First-principles data

We ran RPBE on r2SCAN geometries on Tl at an Pd site in a-Pd₇₈Cu₆Si₁₆ (mean over sites) (remark: not checked against measurements; a learned potential made the glass; sites were chosen for an easy hop of the host's atom) and found that its binding energy to a neighbouring Pd vacancy (positive if they attract) is 0.26 eV.

When Cu at an Pd site in a-Pd₈₀Si₂₀ (mean over sites) is calculated with RPBE on r2SCAN geometries (remark: not checked against measurements; a learned potential made the glass; some hops differ from the host atom's; sites were chosen for an easy hop of the host's atom), the binding energy to a neighbouring Pd vacancy (positive if they attract) is -0.07 eV.